Calculated properties

According to DFT (r2SCAN), the chlorine-on-oxygen substitutional defect in amorphous indium-gallium-zinc oxide (In:Ga:Zn molar ratio of 10:1:1) (charge +1, as a chloride ion, with Cl bonded to Ga at 2.27 Å, Zn at 2.34 Å) (remark: a learned potential made the glass) has a highest harmonic wavenumber of the defect with the host atoms frozen of 295 1/cm and an AIM charge q(Cl) of that atom of -0.63 e.